Calculated properties

PET-OMAD-S (machine-learned potential) run on SrMg₂N₂ (P3̄m1) finished: mean atomic volume = 14 Å³/atom
LDA (VWN) run on D022 TaNi₃ (I4/mmm) finished: density of states within about 0.2 eV of the Fermi energy = 0.372 states/eV per atom, average band velocity magnitude at EF = 4.415 10⁵ m/s
EAM (force field) run on NiCuAl₂ (P4/mmm) (remark: without LO-TO splitting) finished: top zone-centre optical mode = 317 1/cm
HSE06 run on TiSi (Cmcm) finished: mean atomic volume = 15 Å³/atom
LDA run on Ba2MnO3 (Immm) (remark: doubtful: it includes the strain energy of another functional's geometry) finished: ΔHf = -2.6 eV/atom
PET-OMat-S (machine-learned potential) run on HfMo₄ (R3̄m) finished: elastic tensor component C44 = 97.11 GPa, ν_VRH = 0.328, aggregate compressional wave velocity VP = 5.347 km/s, vt (polycrystal) = 2.703 km/s, elastic-constant Debye temperature TD = 353.4 K
MS1 run on CsO₂Cl (Cmcm) finished: calculated minimum direct energy gap = 3.469 eV
OFR2 run on TaRhPt (P6₃/mmc) finished: density of states within about 0.2 eV of the Fermi energy = 0.490 states/eV per atom
LAK run on Al3PBi2 (P3m1) finished: mean atomic volume = 29 Å³/atom
GFN1-xTB (tight binding) run on Ga4PAs2Sb (I-4), -3% uniaxial strain along [110], other dimensions held finished: lowest zone-center optical phonon frequency (negative if imaginary) = 49.20 1/cm
PBEsol run on In₂GaAl₃P₆ (P31m) finished: elastic tensor component C13 = 41.32 GPa, elastic tensor component C33 = 160.2 GPa, elastic tensor component C44 = 32.95 GPa, ν_VRH = 0.282, empirical-model Hv = 6.104 GPa, aggregate compressional wave velocity VP = 6.105 km/s
MACE-MPA-0 (machine-learned potential) run on SnGeSe₃ (R3̄) finished: ΔHf = -0.2 eV/atom